Computed values

Q: What does PBE0@PBE give for the (010) GeSi2N4 surface (P21/m, #11) (film 7.4 angstroms in thickness)?
A: The calculated E_g (direct) is 3.011 eV.

Task: estimate the PBE+D3(BJ) result for Sc replacing Nb in WNbS4 (P-6m2, #187) (substitution level 1/4).
Answer: cell length a 3.248 Å, cell length c 12.00 Å, avg. dopant–NN distance (6 neighbors) 2.507 Å and change in average atomic volume 1.633 %

Task: estimate the r²SCAN+rVV10 result for chromium(II) fluoride (CrF2) (P21/c, #14) (with -1.2% equibiaxial strain applied parallel to (100)).
Answer: calculated largest gap near E_F 1.435 eV and calculated ε(lowest unoccupied) − ε(highest occupied) 1.435 eV

Task: estimate the DFT (PBEsol) result for the (11-20) ordered Mg0.5Zn0.5Se surface (P3m1, #156) (film 8.2 angstroms in thickness).
Answer: ionization potential 6.06 eV

Task: estimate the DFT (PBEsol) result for the (111) face-centered cubic gold surface (film 9.4 angstroms in thickness).
Answer: surface energy 0.98 J m⁻²
When Au (fcc, Fm-3m) is measured, the mean surface energy is 1.4 J/m² (solid surface tension).

Q: What does DFT (r2SCAN) give for ordered Ga0.4Al0.6Sb (Imm2, #44)?
A: The cell length a is 4.363 Å, the lattice constant b is 21.80 Å and the cell length c is 6.158 Å.

Q: What does DFT (PBE) give for a sheet of TlF-I (P4/nmm) (1 layer)?
A: The ionization potential is 5.54 eV.

Q: What does SevenNet-l3i5 (machine-learned potential) give for TiNbGeSi3 (C2)?
A: The wavenumber of the lowest-lying optical phonon at the Brillouin zone centre (negative if imaginary) is 125.5 cm-1.

Task: estimate the DFT (LDA) result for Al5In2AsSb3P3 (Cm, #8) (remark: doubtful: it includes the strain energy of another functional's geometry).
Answer: formation energy referenced to the P1 phases of In2Al5AsSb6 and In2Al5AsP6 30.99 meV atom⁻¹

Q: What does DFT (PBE) give for Sn5Si7 (Cm, #8) (remark: doubtful: it includes the strain energy of another functional's geometry)?
A: The enthalpy of formation is 0.16 eV per atom.

Task: estimate the DFT (PBE) result for the (11-20) wurtzite indium nitride surface (P63mc, #186) (film 7.2 angstroms in thickness).
Answer: avg. NN distance r_NN 2.117 Å, film thickness measured between the outermost atomic centers 5.442 Å and minimum nearest-neighbour distance 2.079 Å

Q: What does DFT (PBEsol) give for the (10-11) C4Si surface (R-3m, #166) (film 4.8 angstroms in thickness)?
A: The workfunction is 4.90 eV.

Task: estimate the DFT (LDA) result for the (11-20) surface of InGaN2 (P3m1) (5.0 Å film).
Answer: surface energy 1.71 J m⁻²

Task: estimate the DFT (PBE) result for ordered ZnSe0.5Te0.5 (P3m1, #156).
Answer: cell length a 4.202 Å and cell length c 13.79 Å

Task: estimate the DFT (PBEsol) result for Zr3Hf3SiC2N3 (Cm, #8).
Answer: minimum nearest-neighbour distance 2.179 Å

Task: estimate the DFT (PBE) result for the (10-11) In2Na surface (P6/mmm, #191) (film 13.8 angstroms in thickness).
Answer: avg. NN distance r_NN 3.123 Å, film thickness measured between the outermost atomic centers 11.46 Å and minimum nearest-neighbour distance 2.993 Å